Computed values

We ran harmonic transition-state theory on rev-vdW-DF2 on the dissociation of adsorbed CpH into adsorbed Cp and H on Ni(111) (remark: this method missed its lab check on barriers) and found that its log10(k_1/s⁻¹), forward step, T = 200 °C is 11.5, its log10(k_1/s⁻¹), forward step, T = 300 °C is 11.8, its log10(k_1/s⁻¹), forward step, T = 400 °C is 12.1, its log10(k_rev/s⁻¹) at 300 °C, per site at unit coverages is 5.1 and its log10 of the reactive sticking probability at 300 °C is 0.0.

When the dissociation step *CH2NCC → *CH2 + *CCN on the (111) facet of NiSi terminated by both Ni and Si is calculated with harmonic transition-state theory on r2SCAN+rVV10//rev-vdW-DF2 (remark: the same calculation in rev-vdW-DF2 missed its lab check on barriers), the log10(k_1/s⁻¹), forward step, T = 200 °C is -0.8, the log10(k_1/s⁻¹), forward step, T = 300 °C is 1.9, the log10(k_1/s⁻¹), forward step, T = 400 °C is 3.8 and the log10(k_rev/s⁻¹) at 300 °C, per site at unit coverages is -7.2.

We ran harmonic transition-state theory on rev-vdW-DF2 on the reaction Al(CH3CH(CH2)CH3)2(CH3)* → Al(CH3CH(CH2)CH3)2* + CH3* on Al-terminated Al3Ta(110) (remark: this method missed its lab check on barriers; a bond is so stretched that an adsorbate may be little more than its pieces) and found that its log10(k_1/s⁻¹), forward step, T = 200 °C is 7.8, its log10(k_1/s⁻¹), forward step, T = 300 °C is 8.7 and its log10(k_1/s⁻¹), forward step, T = 400 °C is 9.4.

We ran harmonic transition-state theory on rev-vdW-DF2 on the reaction Ta(N(CH3)2)2* → Ta(CH3NCH2)(N(CH3)2)* + H* on N-terminated ε-TaN(10-11) (remark: this method missed its lab check on barriers; the barrier may be too low, as DFT didn't follow the whole path) and found that its log10(k_1/s⁻¹), forward step, T = 200 °C is 8.4, its log10(k_1/s⁻¹), forward step, T = 300 °C is 9.0, its log10(k_1/s⁻¹), forward step, T = 400 °C is 9.5 and its log10(k_rev/s⁻¹) at 300 °C, per site at unit coverages is 0.7.